With r2SCAN, we obtain for Mg2Cu3Ga4 (Fmmm) a Drude plasma frequency of 5.88 eV, an rms band velocity at the Fermi level of 7.58 ×10⁵ m/s, a resistivity–mean free path product (ρλ) of 12.0 ×10⁻¹⁶ Ω m², a plasma frequency along the direction where it is lowest of 5.72 eV, an ω$_p$,max of 6.02 eV and an electrical resistivity times electron mean free path (ρ·λ) for transport along the best axis of 11.2 ×10⁻¹⁶ Ω m².
With r2SCAN, we obtain for orthorhombic MgIr$_2$Al$_3$ (Cmmm) an interband contribution to ε$_2$ at 0.5 eV of 30, an interband contribution to ε$_2$ at 0.75 eV of 8.4, an interband contribution to ε$_2$ at 1 eV of 4.6, an interband contribution to ε$_2$ at 1.25 eV of 3.7, an interband contribution to ε$_2$ at 1.5 eV of 3.2 and an interband contribution to ε$_2$ at 2 eV of 3.8.
With r2SCAN, we obtain for orthorhombic Ca$_2$Zn$_2$Ga (Immm) a volume of 22.3 Å^3/atom.
Calculations on monoclinic Bi$_2$ZnCrO$_6$ (Cm) with r2SCAN+U yield a shear modulus μ of 41.9 GPa, a Young's modulus E of 109 GPa, a negative ratio of transverse to axial strain of 0.30, a density of 8.16 g/cm3, a bulk modulus −V(∂P/∂V) of 87.0 GPa and an elastic anisotropy (universal index) of 1.5.
Calculations on tetragonal CsCuF$_4$ (I4/mcm) with HSE06 yield a computed smallest direct gap of 4.16 eV and a computed band gap including spin-orbit coupling of 4.14 eV.
With r2SCAN, we obtain for rhombohedral La$_3$Ni$_2$Rh$_6$Pt (R$\bar{3}$m) a volume of 17.5 Å^3/atom.
With r2SCAN, we obtain for Mn2CuGa4 (I4/mmm) a C$_{11}$ of 101 GPa, a C$_{12}$ of 96.3 GPa, a C$_{13}$ of 77.1 GPa, a C$_{33}$ of 134 GPa, a C$_{44}$ of 66.2 GPa and a C$_{66}$ of 75.9 GPa.
Calculations on cubic NiIrCuSn (F$\bar{4}$3m) with r2SCAN yield an interband contribution to ε$_2$ at 0.5 eV of 42, an interband contribution to ε$_2$ at 0.75 eV of 22, an interband contribution to ε$_2$ at 1 eV of 22, an interband contribution to ε$_2$ at 1.25 eV of 23, an interband contribution to ε$_2$ at 1.5 eV of 17 and an interband contribution to ε$_2$ at 2 eV of 12.
Calculations on rhombohedral Na$_3$Sc$_3$RhO$_8$ (R$\bar{3}$m) with HSE06 yield a maximum absolute site-projected moment within Rh spheres of 0.62 Bohr magnetons.
With r2SCAN, we obtain for orthorhombic SrAuZn$_2$Ga (Imm2) a ρλ product along the least favorable axis of 15.5 ×10⁻¹⁶ Ω m².
Calculations on orthorhombic LaPtGe$_2$ (Cmcm) with r2SCAN yield an unscreened Drude plasma energy of 4.39 eV, a minimum unscreened plasma energy over polarizations of 2.99 eV, a ħω of the lowest plasmon of 13.32 eV, a solar energy absorption of an opaque layer of 45 %, a visible transmittance T$_{vis}$ at a film thickness of 10 nm of 29 % and a spectral width of the hyperbolic regime of 0.00 eV.
With HSE06, we obtain for monoclinic SrRuO$_3$ (C2/c) a computed smallest direct gap of 1.14 eV.